DFT results

[LAK on r2SCAN geometries] amorphous InGaZnO4 (cooled at 3 K/ps), metal with a share of the trapped electrons at an O vacancy (charge 0) (remark: such values missed their lab check, which had only other elements; a learned potential made the glass; some sites may ionize in a larger cell; some sites include a lasting rearrangement of the glass): ¹¹⁵In C_Q magnitude (mean of 18 In sites) = 265 MHz, ¹¹⁵In C_Q magnitude (min. of 18 In sites) = 74 MHz, highest absolute value of C_Q(¹¹⁵In) across 18 sites occupied by indium = 482 MHz, 1σ dispersion in the magnitude of C_Q (e²qQ/h) for ¹¹⁵In over 18 indium sites = 119 MHz, mean abs(C_Q) of ¹¹⁵In bonded to 4 O (8 sites) = 273 MHz, mean abs(C_Q) of ¹¹⁵In bonded to 5 O (8 sites) = 212 MHz
[HSE06 on r2SCAN geometries] amorphous 2:1:1 indium-gallium-zinc oxide, nearest metal to an H on metal at an O vacancy holding one H (charge +1) (remark: such values missed their lab check, which had only other elements; a learned potential made the glass; some sites include a lasting rearrangement of the glass): ¹¹⁵In C_Q magnitude (mean of 7 In sites) = 261 MHz, ¹¹⁵In C_Q magnitude (min. of 7 In sites) = 144 MHz, highest absolute value of C_Q(¹¹⁵In) across 7 sites occupied by indium = 425 MHz, 1σ dispersion in the magnitude of C_Q (e²qQ/h) for ¹¹⁵In over 7 indium sites = 112 MHz